Calculations on holes in GaAlO2 (R-3m) with r2SCAN with spin–orbit coupling (remark: The undoped crystal's own electrons and holes change the coefficient by 10 μV/K or more up to 10¹⁹ per cm³ at 300 K, up to 10²⁰ at 600 K and up to 10²⁰ at 900 K, and the second set's often at heavier doping and lower temperature too. Those values hang on the overlap, and on giving electrons and holes the same relaxation time. r2SCAN can close a real gap. HSE06 gives these bands a gap of 0.08 eV) yield a Seebeck coefficient S at T = 900 K and doping concentration 1e+18 cm⁻³ of 34 uV/K, a Seebeck coefficient S at T = 900 K and doping concentration 1e+19 cm⁻³ of 38 uV/K and a Seebeck coefficient S at T = 900 K and doping concentration 1e+20 cm⁻³ of 61 uV/K.
Calculations on electrons in DyPdSb (P63mc) with r2SCAN with spin–orbit coupling (remark: The undoped crystal's own electrons and holes change the coefficient by 10 μV/K or more up to 10²¹ per cm³ at 300 K, up to 10²¹ at 600 K and up to 10²¹ at 900 K, and the second set's often at heavier doping and lower temperature too. Those values hang on the overlap, and on giving electrons and holes the same relaxation time. In the DFT code and without spin-orbit coupling, HSE06 gives these bands no gap) yield a Seebeck coefficient S at T = 600 K and doping concentration 1e+18 cm⁻³ of -10 uV/K, a Seebeck coefficient S at T = 600 K and doping concentration 1e+19 cm⁻³ of -11 uV/K, a Seebeck coefficient S at T = 600 K and doping concentration 1e+20 cm⁻³ of -26 uV/K and a Seebeck coefficient S at T = 600 K and doping concentration 1e+21 cm⁻³ of -70 uV/K.
With HSE06 with spin–orbit coupling, we obtain for conduction-band electrons in HfCu2S3 (#11) a Seebeck coefficient S at room temperature and doping concentration 1e+18 cm⁻³ of -609 uV/K, a Seebeck coefficient S at room temperature and doping concentration 1e+19 cm⁻³ of -411 uV/K, a Seebeck coefficient S at room temperature and doping concentration 1e+20 cm⁻³ of -220 uV/K and a Seebeck coefficient S at room temperature and doping concentration 1e+21 cm⁻³ of -35 uV/K.
Calculations on GaLaOS2 (#57) with r2SCAN meta-GGA yield a root-mean-square displacement of oxygen atoms along a at 298 K of 0.085 angstrom, a root-mean-square displacement of oxygen atoms along b at 298 K of 0.086 angstrom, an rms vibrational amplitude of oxygen in the c direction at 298 K of 0.079 angstrom, a root-mean-square displacement of sulfur atoms along a at 298 K of 0.082 angstrom, a root-mean-square displacement of sulfur atoms along b at 298 K of 0.089 angstrom and an rms vibrational amplitude of sulfur in the c direction at 298 K of 0.103 angstrom.
Calculations on p-type conduction in Sn2RuNiTa2 (#122) with HSE06 with spin–orbit coupling yield a Seebeck coefficient S at T = 900 K and doping concentration 1e+18 cm⁻³ of -64 uV/K, a Seebeck coefficient S at T = 900 K and doping concentration 1e+19 cm⁻³ of 399 uV/K, a Seebeck coefficient S at T = 900 K and doping concentration 1e+20 cm⁻³ of 346 uV/K and a Seebeck coefficient S at T = 900 K and doping concentration 1e+21 cm⁻³ of 193 uV/K.
With r2SCAN+rVV10, we obtain for MnN4H8Cl2 (C2/m) a root-mean-square displacement of manganese atoms along a at 298 K of 0.139 angstrom, a root-mean-square displacement of manganese atoms along b at 298 K of 0.137 angstrom, an rms vibrational amplitude of manganese in the c direction at 298 K of 0.108 angstrom, a root-mean-square displacement of nitrogen atoms along a at 298 K of 0.149 angstrom, a root-mean-square displacement of nitrogen atoms along b at 298 K of 0.137 angstrom and an rms vibrational amplitude of nitrogen in the c direction at 298 K of 0.119 angstrom.
Calculations on Ti2ZnMgO6 (#146) (absolute temperature 600 K) with r2SCAN meta-GGA yield a lattice contribution to the thermal conductivity of 3.4 W/(m·K), a κ_lat without phonon-isotope scattering of 3.4 W/(m·K), a lattice thermal conductivity at a grain size of 100 nm of 2.8 W/(m·K), a lattice thermal diffusivity of 0.92 mm²/s, a C_V of 3.72 MJ/(m³ K) and a heat-capacity-weighted anharmonic linewidth (% of frequency) of 6.0.
Calculations on MnGa2SeS3 (P1) with r2SCAN and HSE06 (remark: signs depend on the cell's orientation) yield a piezoelectric constant e31 of -0.01 C/m², a piezoelectric constant e32 of 0.06 C/m², a piezoelectric constant e33 of -0.01 C/m², a piezoelectric constant e34 of 0.00 C/m², a piezoelectric constant e35 of -0.03 C/m² and a piezoelectric constant e36 of 0.17 C/m².
Calculations on Cd2GeP4 (Pnma) with r2SCAN meta-GGA yield a max. phonon frequency of 460 cm-1, a highest Γ-point LO phonon wavenumber of 460 cm-1, a centroid of the phonon DOS of 220 cm-1, a θ_D (from mean phonon frequency) of 422 K, a maximum phonon gap of 53 cm-1 and a zero-point energy correction of 40.9 meV atom⁻¹.
Calculations on p-type conduction in tetragonal perovskite strontium stannate with r2SCAN with spin–orbit coupling yield a Seebeck coefficient S at T = 900 K and doping concentration 1e+18 cm⁻³ of 838 uV/K, a Seebeck coefficient S at T = 900 K and doping concentration 1e+19 cm⁻³ of 640 uV/K, a Seebeck coefficient S at T = 900 K and doping concentration 1e+20 cm⁻³ of 441 uV/K and a Seebeck coefficient S at T = 900 K and doping concentration 1e+21 cm⁻³ of 243 uV/K.
With r2SCAN meta-GGA, we obtain for suolunite (Ca2Si2O5(OH)2·H2O) (Fdd2) a maximum thickness-shear electromechanical coupling coefficient k² of 1.3 %, a largest thin-film piezoelectric coefficient e_31,f of 0.18 C/m² and a maximum harvesting FOM (e_31,f)²/(ε_0ε_r) of 0.51 GPa.
With r2SCAN+rVV10, we obtain for Sr2ZnBiP (P21/m) (at 600 K) a median mean free path of heat-carrying phonons of 15 nm, a median group velocity of heat-carrying phonons of 1.7 km s⁻¹ and a τ_median of heat-conducting phonons of 7.8 ps.
Calculations on Cu5LaBa2S6 (#12) with r2SCAN meta-GGA yield a root-mean-square displacement of barium atoms along a at 298 K of 0.102 angstrom, a root-mean-square displacement of barium atoms along b at 298 K of 0.087 angstrom, an rms vibrational amplitude of barium in the c direction at 298 K of 0.118 angstrom, a root-mean-square displacement of lanthanum atoms along a at 298 K of 0.092 angstrom, a root-mean-square displacement of lanthanum atoms along b at 298 K of 0.076 angstrom and an rms vibrational amplitude of lanthanum in the c direction at 298 K of 0.083 angstrom.
Calculations on Cd2CaP2 (#164) with r2SCAN with spin–orbit coupling yield an a-axis electrical conductivity per relaxation time σ/τ of the undoped material at 900 K of 0.0024 ×10¹⁸ per Ω m s and a σ_cc/τ at zero doping and T = 900 K of 0.0011 ×10¹⁸ per Ω m s.
With r2SCAN with spin–orbit coupling, we obtain for conduction-band electrons in defect chalcopyrite Al2HgTe4 a Seebeck coefficient S at T = 900 K and doping concentration 1e+18 cm⁻³ of -592 uV/K, a Seebeck coefficient S at T = 900 K and doping concentration 1e+19 cm⁻³ of -395 uV/K, a Seebeck coefficient S at T = 900 K and doping concentration 1e+20 cm⁻³ of -209 uV/K and a Seebeck coefficient S at T = 900 K and doping concentration 1e+21 cm⁻³ of -71 uV/K.
Calculations on VCuK2S4 (#70) with r2SCAN+rVV10 yield a max. phonon frequency of 503 cm-1, a highest Γ-point LO phonon wavenumber of 503 cm-1, a centroid of the phonon DOS of 203 cm-1, a θ_D (from mean phonon frequency) of 389 K, a maximum phonon gap of 103 cm-1 and a zero-point energy correction of 37.7 meV atom⁻¹.
Calculations on Sr2SnO2Se2 (C2/m) (at 600 K) with r2SCAN meta-GGA yield a 50% thermal conductivity accumulation frequency at 100 nm grain size of 63 cm-1 and a 90% thermal conductivity accumulation frequency at 100 nm grain size of 363 cm-1.
With r2SCAN meta-GGA, we obtain for VAg2BaSeS3 (#1) (remark: without LO-TO splitting) an ω_max(Γ) of 428 cm-1.
With HSE06 with spin–orbit coupling, we obtain for GaBa2GeN (#11) a ratio of electrical conductivity to relaxation time at room temperature without doping of 0.0030 ×10¹⁸ per Ω m s, a ratio of electrical conductivity to relaxation time at 600 K without doping of 0.29 ×10¹⁸ per Ω m s and a ratio of electrical conductivity to relaxation time at 900 K without doping of 1.6 ×10¹⁸ per Ω m s.
With r2SCAN meta-GGA, we obtain for K3Gd(BH4)6 (P21/c) a phonon free energy F_ph(50 K) of 191 meV atom⁻¹, a phonon free energy F_ph(100 K) of 189 meV atom⁻¹, a phonon free energy F_ph(200 K) of 182 meV atom⁻¹, a phonon free energy F_ph(298 K) of 169 meV atom⁻¹, a phonon free energy F_ph(600 K) of 111 meV atom⁻¹ and a phonon free energy F_ph(1000 K) of -4 meV atom⁻¹.
With PBEsol+U, we obtain for V2ZnO4 (#88) a total (electronic + ionic) dielectric constant of 12.9.
Calculations on Ga8As7P (#216) with r2SCAN meta-GGA yield a largest component of the Pockels tensor of 2.48 pm/V, a largest product of the cubed refractive index and the Pockels coefficient of 93.9 pm/V, a maximum electro-optic figure of merit n³r/ε (ε along the field) of 7.09 pm/V and an optical index n of 3.356. In the lab, GaAs0.875P0.125 (alloy) shows a refractive index of 3.22 (polycrystal, at 2070 nm, 87 K, Se- or Te-doped, n~1e18 cm-3).
With HSE06 with spin–orbit coupling, we obtain for p-type conduction in HgMgSe2 (#160) a Seebeck coefficient S at T = 600 K and doping concentration 1e+18 cm⁻³ of 574 uV/K, a Seebeck coefficient S at T = 600 K and doping concentration 1e+19 cm⁻³ of 379 uV/K, a Seebeck coefficient S at T = 600 K and doping concentration 1e+20 cm⁻³ of 204 uV/K and a Seebeck coefficient S at T = 600 K and doping concentration 1e+21 cm⁻³ of 78 uV/K.
With r2SCAN+rVV10, we obtain for Cd2SrAs2 (#164) (absolute temperature 300 K) a median mean free path of heat-carrying phonons of 49 nm, a median group velocity of heat-carrying phonons of 2.1 km s⁻¹ and a τ_median of heat-conducting phonons of 22 ps.
Calculations on Zn2MgN2 (#164) with r2SCAN meta-GGA yield a hole polaron binding energy (Fröhlich model) of 89 meV and an electron polaron binding energy (Fröhlich model) of 31 meV.
With r2SCAN+U, we obtain for GdCrO4 (gadolinium chromate(V)) (#98) a max. phonon frequency of 930 cm-1, a centroid of the phonon DOS of 365 cm-1, a θ_D (from mean phonon frequency) of 700 K, a maximum phonon gap of 260 cm-1, a zero-point energy correction of 67.9 meV atom⁻¹ and a constant-volume specific heat (Cv, 298 K) of 0.415 kJ/(kg K).
Calculations on NdRbTe2 (#166) with r2SCAN+rVV10 yield a root-mean-square displacement of Rb along one axis at 298 K of 0.141 angstrom, a root-mean-square displacement of Nd along one axis at 298 K of 0.109 angstrom and a root-mean-square displacement of Te along one axis at 298 K of 0.111 angstrom.
Calculations on holes in Ba2ZnN2 (I4/mmm) with HSE06 with spin–orbit coupling yield a max. power factor/τ (Seebeck magnitude ≥ 100 μV/K, T = 300 K) of 22 ×10¹⁰ W/(m K² s).
Calculations on Ag6TeO6 (silver orthotellurate) (#148) with r2SCAN meta-GGA yield a band center of the strongest IR absorption of 399 cm-1, an intensity of the strongest IR band of 1938 km/mol, a ΣI_IR of 5940 km/mol and a highest polar longitudinal optical phonon frequency of 599 cm-1.
Calculations on conduction-band electrons in BeZnSe2 (#115) with HSE06 with spin–orbit coupling yield a Seebeck coefficient S at room temperature and doping concentration 1e+18 cm⁻³ of -406 uV/K, a Seebeck coefficient S at room temperature and doping concentration 1e+19 cm⁻³ of -232 uV/K, a Seebeck coefficient S at room temperature and doping concentration 1e+20 cm⁻³ of -114 uV/K and a Seebeck coefficient S at room temperature and doping concentration 1e+21 cm⁻³ of -35 uV/K.
Calculations on WTiCaO6 (#163) with r2SCAN meta-GGA (remark: has imaginary modes) yield an optical dielectric constant of 4.52, an optical index n of 2.13, a birefringence Δn of 0.441, a below-gap reflectance of 0.130, an electronic polarisability of 14.6 Å³ per formula unit and a highest polar longitudinal optical phonon frequency of 765 cm-1.
Calculations on C2H6BaN8O4 (C2/c) with HSE06 hybrid DFT yield an optical dielectric constant of 2.69, an optical index n of 1.64, a birefringence Δn of 0.212, a below-gap reflectance of 0.059 and an electronic polarisability of 17.9 Å³ per formula unit.